- N adatom on a freestanding h-BN monolayer: r2SCAN+rVV10 (remark: not checked against measurements) binding energy of the free neutral atom to the sheet (positive if bound) 0.20 eV
- amorphous multicomponent oxide with In, Ga and Zn cations in a mole ratio of 3:1:2, O atom (of a hydroxyl; neighbours In at 2.12 Å (which has 5 O), In at 2.14 Å (5 O); H at 0.981 Å; 0.98 Å from the defect) at interstitial H (charge +1; as a hydroxyl; nearest metals In at 2.6 Å, In at 2.7 Å, In at 2.7 Å, Zn at 2.9 Å and Ga at 3.0 Å): HSE06 ΔSCF on r2SCAN geometries (remark: a learned potential made the glass; the structure isn't a minimum in HSE06; without the cell's charged background, about 0.2 eV higher per unit of positive charge) ΔBE(O 1s) relative to the O mean in the defect-free film 1.46 eV
- InGaZnO4 in P2/m, W on In's site next to a vacancy of Ga, Ga and Zn ordered in rows, charge +1, spin 1/2, on the In site with 6 O at a mean 2.19 Å, about C1 symmetry, nucleus: O with 2 Zn at 1.96 to 1.97 Å and 1 Ga at 2.15 Å, with the most spin: HSE06 hybrid DFT (remark: not fully relaxed) a_iso(¹⁷O) -49.3 MHz, ¹⁷O dipolar hyperfine coupling T (A∥ = a_iso + 2T) -129 MHz, ¹⁷O NQCC -14.5 MHz, electric field gradient asymmetry parameter 0.10, site spin magnetisation (Voronoi-cell integration) 0.884 electrons, s-orbital spin population in the atom's PAW sphere 0.013 electrons
- the gas-phase dissociation SbI2 → SbI + I: r2SCAN-D4//ωB97X-D3(BJ) (remark: not checked against measurements) D_0 2.07 eV
- amorphous multicomponent oxide with In, Ga and Zn cations in a mole ratio of 2:2:1, O atom (neighbours In at 2.08 Å (which has 6 O), In at 2.13 Å (5 O), In at 2.14 Å (6 O), In at 2.55 Å (6 O); 2.46 Å from the defect) at interstitial H (charge -1; as H on metal; nearest metals In at 1.9 Å, In at 2.0 Å, Ga at 2.8 Å, Ga at 3.0 Å and In at 3.3 Å): r2SCAN meta-GGA (remark: not checked against measurements; a learned potential made the glass; usually not the lowest form at this charge; without the cell's charged background, about 0.2 eV higher per unit of positive charge; with the core hole its sign may differ) initial-state O 1s core-level binding energy shift relative to the O average in the defect-free film -0.64 eV, initial-state O 1s core-level shift (CLS) from the same atom's binding energy in the pristine structure -0.40 eV
- Hf0.5Zr0.5O2 (polar orthorhombic, Pca2_1) co-doped with Al on 12.5% and Si on 6.25% of cation sites, with charge-compensating vacancies on 3.12% of the O sublattice, cell and ions relaxed to zero stress, single Hf13Zr13Al4Si2O62 SQS cell, single-domain state, 1 along the long axis, 3 along P measured from the fluorite phase: DFT-LDA (remark: not checked against measurements; functionals disagree widely) piezoelectric constant e33 -0.93 C/m²
- 5-layer WSe2 slab with the stacking sequence AbA-BcB-CaC-AbA-BcB, bottom-up stacking notation, uppercase anions: r2SCAN+rVV10 (remark: not checked against measurements) vacuum-aligned VBM at Γ (upper-side vacuum) -5.143 eV, layer 1 character of the valence-band maximum (bottom layer = 1) 1 %, layer 2 character of the valence-band maximum (bottom layer = 1) 8 %, layer 3 character of the valence-band maximum (bottom layer = 1) 30 %, layer 4 character of the valence-band maximum (bottom layer = 1) 45 %, layer 5 character of the valence-band maximum (bottom layer = 1) 16 %
- wurtzite GaN, vacancy–vacancy defect pair (VGa–VN), total magnetization (μB): 1 for q = +3, 2 for q = +2: DD-r2SCAN (remark: the spin is unsure; may be a broken-symmetry spin state; such barriers missed their lab check, and real ones can be far lower) ΔE_b for hole capture, q = +2 (classical, from potential energy curves along the configuration coordinate) 0.02 eV, ΔE_b for h⁺ capture (Marcus), initial charge state +2 0.01 eV